Calculated properties

r²SCAN predicts that KZr₄Ni₂P₃Te₂ (R-3m) has a ΔEf of -1.28 eV per atom.
r2SCAN+rVV10 predicts that Li4Zn2AlSbS8 (C2) has an average volume per atom of 20.4 Å³ per atom.
r2SCAN+rVV10 gives BaIr4Sb12 (Im-3) a net magnetization of 0.00 Bohr magnetons per atom.
the study of doping limits (r2SCAN, against HSE06's band edges) gives CsScRu(CN)₆ (F-43m) an n-type Fermi-level pinning position below the conduction band edge of 1.20 eV.